At the transition-state theory on rev-vdW-DF2//r²SCAN+rVV10 level, the reaction O-H* + RuCpEt(CO)2 → O-Ru(C5H5)(CO)2* + C2H6 (RuCpEt(CO)2 = dicarbonyl(cyclopentadienyl)(ethyl)ruthenium) on methylated amorphous SiO2 (a model of SiOCH), with 2.8 Si-CH3 and 1.4 OH per nm² (1.45 nm² cell, gas at 10 Pa) (remark: this method missed its lab check on sticking probabilities; a lower path may exist; one patch of a glass that a learned potential made; the slab may have a lower form; with estimated vibrations) shows a log10 of the net rate per site in s⁻¹, ignoring competing reactions (150 °C) of -11.4, a log10 of the net rate per site in s⁻¹, ignoring competing reactions (250 °C) of -9.5, a log10 of the net rate per site in s⁻¹, ignoring competing reactions (350 °C) of -8.1 and a log10 of the net rate per site in s⁻¹, ignoring competing reactions (450 °C) of -7.2.